DFT results

Task: estimate the rev-vdW-DF2 result for Al(CH3)3F* + MoF5* → Al(CH3)2F* + Mo(CH3)F5* on Mo(321) (remark: this method puts whole depositions too far uphill; a bond is so stretched that an adsorbate may be little more than its pieces).
Answer: reaction energy E_rxn, non-interacting separate adsorbates 0.36 eV

Task: estimate the r2SCAN+rVV10//rev-vdW-DF2 result for the loss of one H atom from adsorbed CHCCC to the Ru(10-15) surface, leaving CCCC* and H* (remark: not checked against measurements).
Answer: reaction energy E_rxn, non-interacting separate adsorbates -0.23 eV